According to PBE0-D3(BJ)//ωB97X-D3(BJ), gaseous WHCl3 (name: trichlorohydridotungsten) (remark: not checked against measurements) has an ionization energy without geometry relaxation of 8.44 eV, an adiabatic ionization energy of 8.21 eV, a vertical electron affinity of 1.39 eV, an EA_adiab of 1.82 eV and a vertical detachment energy of the anion of 2.53 eV.
According to r2SCAN + defect scattering theory, a substitutional Pt impurity in tungsten (W) in Im-3m has a specific residual resistivity (dilute limit) of 10.3 μΩ cm per at.%.
At the r2SCAN with semicore states level, an O atom (bonded to 1 In and 2 Ga at 1.84 to 2.24 Å) in low-density amorphous structure of InGaZnO<sub>4</sub> at 4.75 grams per cubic centimetre (no defects, quench #3) (remark: such values missed their lab check; a learned potential made the glass) shows a ¹⁷O QCC (C_Q) of 5.40 MHz.
At the DFT-PBEsol level, a substitutional Rh impurity in ruthenium (Ru) (remark: this method missed its lab check) shows a relaxation volume of 0.1 Å^3, a slope of the defect formation energy versus biaxial strain in the (001) plane (tensile positive) of -1 meV/% and a strain coefficient of the formation energy for uniaxial stress along [100], tension positive of 0 meV/%.
At the PBE0-D3(BJ)//ωB97X-D3(BJ) level, the gas-phase dissociation SiH(NSi2H6) → Si(NSi2H6) + H (remark: not checked against measurements) shows a D_0 of 3.03 eV.
According to r2SCAN on HSE06 geometries, Nb on Si's site in alpha-quartz SiO2 in P3221 (charge 0, spin 1/2, about C2 symmetry, nucleus: O with 1 Si at 1.61 Å and 1 Nb at 1.90 Å, 1.9 Å from the atom with the most spin, mean of 2 alike) has a C<sub>Q</sub>(¹⁷O) of -2.68 MHz and a N↑ − N↓ in the atom's Voronoi cell of 0.049 electrons.
According to rev-vdW-DF2, O on Se's site in free-standing monolayer GeSe (puckered) (remark: an unsure charge correction; such values missed their lab check) has a charge-state transition level (2+/0) referenced to the VBM of -1.08 eV, a charge-state transition level (2+/0) under the CBM of 2.27 eV, a defect level ε(+2/0) with respect to the vacuum level of -5.79 eV, a charge-state transition level (0/2-) referenced to the VBM of 1.37 eV, a charge-state transition level (0/2-) under the CBM of -0.18 eV and a defect level ε(0/-2) with respect to the vacuum level of -3.34 eV.
According to ωB97M-V/SMD//B3LYP-D4, Cl<sub>2</sub> oxidation of the Ge–Ge linkage of GeH<sub>2</sub>(GeH<sub>3</sub>)-GeH<sub>3</sub> (a molecular model of germanium) in water (one-step oxidation pathway at c<sub>etchant</sub> = 1 M, model with 3 additional explicit H₂O) (remark: this method missed its lab check) has a Gibbs free energy of association of the separated reactants into the reactant complex at 25 °C of 29.4 kJ/mol, a Gibbs energy of the transition state relative to the separated reactants (2 Ge-Cl bonds form, Ge-Ge breaks and Cl-Cl breaks, 25 °C) of 103.6 kJ/mol and a ΔG of the product complex vs. separated reactants (25 °C) of -268.9 kJ/mol.
According to HISS, amorphous indium gallium zinc oxide (In:Ga:Zn = 1:2:1 in atomic ratio) with interstitial fluorine (fluoride site in the -1 state, F bound to 2 Ga (1.94, 2.03 Å), E<sub>F</sub> at the CB edge, ref. ½F<sub>2</sub>) (remark: a learned potential made the glass; not checked against measurements; one site in one model) has a formation energy in charge state -1 of -4.26 eV.
According to LAK + Boltzmann transport with a constant mean free path, As<sub>2</sub>KRh<sub>2</sub> in I4/mmm (at the r2SCAN equilibrium geometry) (remark: the same calculation in r2SCAN missed its lab check; so anisotropic that a polycrystal's value can lie far from the mean) has an ordinary Hall coefficient R<sub>0</sub> at 295 K in a weak field parallel to a (negative for electron-like carriers) of -7.33 ×10⁻¹⁰ m³/C, an ordinary Hall resistivity per unit field ρ<sub>H</sub>/B at 295 K for weak B along c (negative for electron-like conduction) of -8.17 ×10⁻¹⁰ m³/C and a directionally averaged low-field Hall coefficient R<sub>0</sub> at T = 295 K of -7.61 ×10⁻¹⁰ m³/C.
According to transition-state theory on rev-vdW-DF2//r2SCAN+rVV10, bis(cyclopentadienyl)ruthenium adsorbed on a full inhibitor layer of aniline (bound by aniline → C6H6N* + ½ H2; 4.5 per nm²), less one molecule per cell, on clean TiN (100) facet (cell footprint 1.78 nm², gas pressure set to 10 Pa) (remark: not checked against measurements; with estimated vibrations) has a lg θ<sub>eq</sub> for molecular adsorption at 250 °C, with no reactions considered of -2.2.
At the harmonic transition-state theory on optB88-vdW//rev-vdW-DF2 level, the loss of one H atom from adsorbed CHNH to the Mo(111) surface, leaving CNH* and H* (remark: the same calculation in rev-vdW-DF2 missed its lab check on barriers) shows a log10(k<sub>f</sub>/s⁻¹) at 200 °C of 10.2, a log10(k<sub>f</sub>/s⁻¹) at 300 °C of 10.7, a log10(k<sub>f</sub>/s⁻¹) at 400 °C of 11.1 and a log10 k<sub>b</sub> (s⁻¹ per site, unit coverages) at 300 °C of 6.1.
At the DFT-r2SCAN level, an Al interstitial defect in germanium (Ge) (in the q = +1 charge state) shows an aluminum–germanium distance for the 4 closest germanium neighbors of 2.59 Å, an Al–Ge bond-stretching stiffness for each of the 4 Ge atoms closest to Al of 4.0 eV/Å², a d(Al–Ge) for the 5th–10th nearest Ge atoms of 2.89 Å and a radial spring constant between aluminum and the 5th to 10th closest germanium atoms of 1.6 eV/Å².
At the HSE06 on r2SCAN geometries level, an In atom (bonded to 6 O; 3.75 Å from the defect) at an O vacancy holding one H (charge -1; as H on metal; the missing O was bonded to 3 In and 1 Zn; nearest metals Ga at 1.6 Å, In at 1.7 Å, In at 2.4 Å, Zn at 3.0 Å and In at 3.6 Å) in amorphous mixed oxide of indium, gallium and zinc in the atomic proportions 2:1:1 (remark: such values missed their lab check, which had only other elements; a learned potential made the glass; metals trap two of the electrons, and in HSE06 such forms are almost never as stable as charge +1; the sign means little, as η is near 1) shows a ¹¹⁵In quadrupolar coupling constant C_Q of 148 MHz.
At the PBE0-D3(BJ)//ωB97X-D3(BJ) level, the gas-phase dissociative electron attachment e⁻ + CoCl2(OH) → CoCl(OH) + Cl⁻ (remark: not checked against measurements) shows a thermochemical threshold at 0 K of -1.38 eV.
According to DFT-r2SCAN, an O atom (bonded to 2 In and 1 Zn; to 2 In, 1 Ga and 1 Zn without the defect; 1.75 Å from the defect) at an O vacancy (charge 0; the missing O was bonded to 3 In and 1 Zn; nearest metals In at 1.7 Å, In at 1.9 Å, Zn at 2.2 Å, In at 2.7 Å and In at 3.5 Å) in amorphous In-Ga-Zn oxide (In:Ga:Zn = 5:1:3) (remark: not checked against measurements; a learned potential made the glass; with the core hole its sign may differ) has a ΔE<sub>B</sub>(O 1s, initial state) with respect to the pristine-film O average of 0.09 eV and an initial-state O 1s core-level binding energy shift relative to the same atom in the defect-free structure of 0.12 eV.
At the r2SCAN+rVV10 level, one CO2 molecule in amorphous SiO2 with one OH group to six Si (modelled as Si36O75H6) (at one cell's lowest site, centred 3.02 Å from the nearest atom of the undisturbed glass, closest contact O to O 2.83 Å, at rest) (remark: the glass is a bond-switching model) shows a net Bader charge on the molecule of -0.02 e, a maximum intramolecular bond distance of 1.170 Å, a greatest distance moved by any atom of the glass of 0.98 Å and a glass strain energy of 0.06 eV.
According to binary-encounter-Bethe (BEB) theory on Hartree-Fock orbitals with an ωB97M-V threshold, gaseous AuMe (name: methylgold) (remark: not checked against measurements; Hartree-Fock's electronic state may differ from DFT's) has a total electron-impact ionization cross section at 10 eV of 0.121 Å², a total electron-impact ionization cross section at 12 eV of 0.464 Å², a total electron-impact ionization cross section at 15 eV of 1.55 Å², a total electron-impact ionization cross section at 20 eV of 3.69 Å², a total electron-impact ionization cross section at 30 eV of 6.50 Å² and a total electron-impact ionization cross section at 50 eV of 8.72 Å².
At the PBEsol on r2SCAN+rVV10 geometries level, a short-circuited capacitor of tetragonal P4mm PbTiO<sub>3</sub>(001) with Ir-terminated IrAl(001) electrodes (16 cation planes thick, ending in TiO2 below and PbO above, CsCl-type IrAl strained to fit the film, abrupt single-domain model, at the bottom electrode) (remark: the same calculation in r2SCAN+rVV10 missed its lab check; the electrode is strained by up to 8.3%; carriers spilled into the film in r2SCAN+rVV10, so barriers and fields reflect a pinned band edge, not the interface; includes any change in the interface's bonding) shows a change in the interfacial barrier E<sub>C</sub> − E<sub>F</sub> on ferroelectric switching (P away from minus toward the electrode) of 0.86 eV.
At the DFT-HSE06 level, a N interstitial defect in cubic yttria (remark: a lower state may be missing; the guest may have taken a host atom's site; the host's gap may be too narrow; this method missed its lab check) shows a charge-state transition level (-/3-) referenced to the VBM of 3.54 eV and a charge-state transition level (-/3-) under the CBM of 2.11 eV.
According to PBEsol on HSE06 geometries, a substitutional Ge impurity next to a Si interstitial in silicon (Si) (charge +1, spin 1/2, about Cs symmetry, nucleus: Si with 3 Si at 2.37 to 2.39 Å and 1 Ge at 2.42 Å, 2.8 Å from the atom with the most spin) (remark: this charge is never the stable one) has a N↑ − N↓ in the atom's Voronoi cell of 0.013 electrons.
At the RPBE//rev-vdW-DF2 level, the decomposition of SiF<sub>2</sub>* to SiF* + F* over silicon-terminated C54 TiSi<sub>2</sub>(111) with additional preadsorbed silicon (17.6 atoms/nm²) (A = 1.36 nm²) (remark: not checked against measurements; the surface itself rearranges; the layer rearranges into a lower form than its reference; the layer has a lower arrangement that the search missed; the search may have missed a lower arrangement of the layer) shows a ΔE<sub>rxn</sub> (species adsorbed separately) of 0.42 eV.
At the PBE0-D3(BJ)/SMD//B3LYP-D4 with no outer waters level, the aqueous conversion of [Zn(C5H8NO2)(H2O)4]⁺ (octahedral, singlet, ligand bound by 1 amine N and 1 carboxyl O) to [Zn(C5H8NO2)(H2O)3]⁺ (trigonal bipyramidal, singlet, ligand bound by 1 amine N and 1 carboxyl O) (balanced by liquid water; ligand, in any protonation state: L-prolinate) (remark: not checked against measurements) shows a ΔG⦵ at 25 °C of -1.1 kJ/mol.
At the HISS level, interstitial O near the interface of amorphous HfO2 on amorphous In3GaZn2O8 (1.8 Å into the amorphous In3GaZn2O8 from interface 1, bonded to 1 Hf + 1 In + 1 O at charge +2, bonded to 2 Hf + 1 Zn at charge -2) (remark: one site in one model; its depth differs with its charge; the same calculation in HSE06 missed its lab check) shows a thermodynamic charge-state transition energy (0/-2) measured from the valence band top of amorphous In<sub>3</sub>GaZn<sub>2</sub>O<sub>8</sub> of 2.16 eV.